## cubic Ga₄SbAs₃(310) in #215
r2SCAN+rVV10 results
γ_surf: 0.90 J m-2

## tetragonal ZnBeSiTe₄ in #82
HSE06 hybrid DFT results
magnetization M: 0.00 μB per atom

## MnSe in P63mc
HSE06 hybrid DFT results
magnetization M: 0.00 μB per atom

## NaLiCa4Sb2O2 in Pmm2
HSE06 hybrid DFT results
calculated direct band gap: 1.57 eV

## TlCuHfSe3 in Cmcm, temperature: 600, carriers: electrons, doping: 19
r2SCAN meta-GGA results
AMSET electron mobility along the second-best axis at 600 K: 1 cm²/(V s)
ratio of POP to total scattering rate for electrons in the pristine crystal at T = 600 K: 98 %
electron POP scattering rate at 600 K (undoped crystal): 374.5 per ps
electron mobility at n = 10¹⁹ cm⁻³ and 600 K (AMSET): 7 cm²/(V s)
AMSET n-type conductivity at 600 K for n = 10¹⁹ cm⁻³: 11 S/cm
AMSET-calculated best-axis power factor (PF) at 600 K, maximized over electron concentration: 44.7 μW/(cm K²)

## rhombohedral Hf₄C₃N in #166
r2SCAN meta-GGA results
density: 12.89 g/cc
ΔE vs. competing phases: 8 meV per atom
atomization energy per atom: 7.98 eV per atom
electronic density of states at the Fermi level N(EF): 0.139 per eV per atom

## Cu37Ga9Si6 in P3, (10-10) surface
r2SCAN meta-GGA results
γ_surf: 1.11 J m-2

## CaTi2O4-type magnesium chromite
r2SCAN+U results
remark: without scattering by spins
r2SCAN+U BTE mean phonon thermal conductivity at 600 K neglecting phonon-isotope scattering: 5.73 W/m·K

## rhombohedral GaGePN₄ in #146
HSE06 hybrid DFT results
calculated direct band gap: 4.88 eV

## triclinic TlCu₃In₆SiTe₁₃(111) in #1
r2SCAN+rVV10 results
remark: may be polar
γ_surf: 0.45 J m-2

## Sr3TeO6 in P21/c, temperature: 300
Boltzmann equation in the hybrid HSE06 results
mean phonon thermal conductivity at 300 K from Boltzmann transport with the HSE06 hybrid functional: 2.02 W/m·K
lattice thermal conductivity along the least conductive direction at 300 K (BTE, HSE06): 1.94 W/m·K
lattice thermal conductivity anisotropy ratio κ_max/κ_min at 300 K (BTE, HSE06): 1.12
mean relative phonon linewidth at 300 K (BTE, HSE06): 3.23 %
wave-like tunneling fraction of κL at 300 K from the Boltzmann transport equation with HSE06: 19.27 %

## cubic RbMoO₃ in #221
r2SCAN meta-GGA results
width of the transparency window above the lowest plasmon: 1.06 eV
width of the spectral range with hyperbolic behavior: 0.00 eV
C*: 66
CIELAB lightness: 36
redness (a*): 65
b*: -9